Calculated properties

At the the study of doping limits (r2SCAN+rVV10, against HSE06's band edges) level, NaAlTe2 (space group I4/mcm) shows an n-type pinning energy below the CBM of 0.61 eV, a p-type Fermi-level pinning energy above the valence-band maximum of -0.32 eV and a lower of the n-type and p-type doping limits of -0.32 eV.
According to the study of doping limits (r2SCAN, against HSE06's band edges), K4CdAs2 (space group R-3m) has an n-type pinning energy below the CBM of -1.15 eV and a p-type Fermi-level pinning energy above the valence-band maximum of 0.63 eV.
According to the study of doping limits (r2SCAN, against HSE06's band edges), SrPbCl2F2 (space group P4mm) has an n-type pinning energy below the CBM of 1.24 eV, a p-type Fermi-level pinning energy above the valence-band maximum of 0.37 eV and a max(n-type doping limit below CBM, p-type doping limit above VBM) of 1.24 eV.
At the the study of doping limits (r2SCAN, against HSE06's band edges) level, Mg2ZnS3 (space group Cmc2_1) shows an n-type pinning energy below the CBM of 0.28 eV and a p-type Fermi-level pinning energy above the valence-band maximum of 0.21 eV.
According to the study of doping limits (r2SCAN, against HSE06's band edges), NaBa3BiO6 (space group R-3c) has an n-type pinning energy below the CBM of -0.06 eV and a p-type Fermi-level pinning energy above the valence-band maximum of 0.91 eV.
At the the study of doping limits (r2SCAN+rVV10, against HSE06's band edges) level, Mg2CdZn2S5 (space group I-4m2) shows an n-type pinning energy below the CBM of 0.02 eV, a p-type Fermi-level pinning energy above the valence-band maximum of 0.12 eV and a max(n-type doping limit below CBM, p-type doping limit above VBM) of 0.12 eV.
According to the study of doping limits (r2SCAN, against HSE06's band edges), Rb2SiTe5 (space group I4/mcm) has an n-type pinning energy below the CBM of 0.756 eV.
According to the study of doping limits (r2SCAN+rVV10, against HSE06's band edges), spinel CdIn2Se4 (space group Fd-3m) has an n-type pinning energy below the CBM of -0.74 eV and a p-type Fermi-level pinning energy above the valence-band maximum of 0.79 eV.
According to the study of doping limits (r2SCAN, against HSE06's band edges), Na2Ge3P3 (space group C2/m) has an n-type pinning energy below the CBM of 0.36 eV, a p-type Fermi-level pinning energy above the valence-band maximum of 0.11 eV and a max(n-type doping limit below CBM, p-type doping limit above VBM) of 0.36 eV.
According to the study of doping limits (r2SCAN, against HSE06's band edges), Cd3Se2S (space group Cc) has an n-type pinning energy below the CBM of -0.984 eV and a p-type Fermi-level pinning energy above the valence-band maximum of -0.12 eV.
At the the study of doping limits (r2SCAN, against HSE06's band edges) level, wurtz-stannite AgCd2GaS4 shows an n-type pinning energy below the CBM of 0.25 eV, a p-type Fermi-level pinning energy above the valence-band maximum of 0.70 eV and a max(n-type doping limit below CBM, p-type doping limit above VBM) of 0.70 eV.
According to the study of doping limits (r2SCAN+rVV10, against HSE06's band edges), Cu2CdIn2Se5 (space group Cm) has an n-type pinning energy below the CBM of -0.129 eV and a p-type Fermi-level pinning energy above the valence-band maximum of 0.04 eV.
According to the study of doping limits (r2SCAN, against HSE06's band edges), half-Heusler LiMgSb has an n-type pinning energy below the CBM of 0.13 eV and a p-type Fermi-level pinning energy above the valence-band maximum of 0.12 eV.
According to the study of doping limits (r2SCAN, against HSE06's band edges), Cu9SbAs2S12 (space group I-42m) has an n-type pinning energy below the CBM of -0.006 eV and a p-type Fermi-level pinning energy above the valence-band maximum of -1.16 eV.
At the the study of doping limits (r2SCAN+rVV10, against HSE06's band edges) level, Zn2Sn2Sb3As (space group C2) shows an n-type pinning energy below the CBM of -0.09 eV, a p-type Fermi-level pinning energy above the valence-band maximum of -0.42 eV and a lower of the n-type and p-type doping limits of -0.42 eV.
According to the study of doping limits (r2SCAN, against HSE06's band edges), Ta3N5 (space group Cmcm) has an n-type pinning energy below the CBM of -0.60 eV, a p-type Fermi-level pinning energy above the valence-band maximum of 1.38 eV and a lower of the n-type and p-type doping limits of -0.60 eV.
At the the study of doping limits (r2SCAN, against HSE06's band edges) level, CsAlTiO4 (space group Imm2) shows an n-type pinning energy below the CBM of 1.21 eV.
At the the study of doping limits (r2SCAN, against HSE06's band edges) level, MgCdZn2Te4 (space group I-42m) shows an n-type pinning energy below the CBM of 0.109 eV and a p-type Fermi-level pinning energy above the valence-band maximum of -0.18 eV.
At the the study of doping limits (r2SCAN+rVV10, against HSE06's band edges) level, LiInS2 (space group Pna2_1) shows an n-type pinning energy below the CBM of 0.01 eV and a p-type Fermi-level pinning energy above the valence-band maximum of 0.85 eV.
At the the study of doping limits (r2SCAN, against HSE06's band edges) level, Ag2CuSbS4 (space group Pmn2_1) shows an n-type pinning energy below the CBM of -0.04 eV.
According to the study of doping limits (r2SCAN+rVV10, against HSE06's band edges), Bi2Sn3Se6 (space group R-3m) has an n-type pinning energy below the CBM of 0.166 eV and a p-type Fermi-level pinning energy above the valence-band maximum of 0.12 eV.
According to the study of doping limits (r2SCAN+rVV10, against HSE06's band edges), Ag4HgGe2S7 (space group Cc) has an n-type pinning energy below the CBM of 0.533 eV and a p-type Fermi-level pinning energy above the valence-band maximum of 0.54 eV.
At the the study of doping limits (r2SCAN+rVV10, against HSE06's band edges) level, CsAuSiS3 (space group C2/m) shows an n-type pinning energy below the CBM of 0.726 eV.
According to the study of doping limits (r2SCAN, against HSE06's band edges), Co2Ge3Se3 (space group R-3) has an n-type pinning energy below the CBM of 0.114 eV and a p-type Fermi-level pinning energy above the valence-band maximum of -0.71 eV.